First-principles data

[PBEsol] AlInN2 (P3m1), in the unit cell of AlGaN2: lowest ω_opt(Γ) (< 0 if imaginary) = 112.9 cm^-1, mean high-frequency relative permittivity = 5.579, zero-frequency electronic refractive index (directional average) = 2.362
[PBEsol] CePd2Si2 (I4/mmm), biaxially strained by -1.6% in the (001) plane: relative change in the (001) interplanar spacing = 1.702 %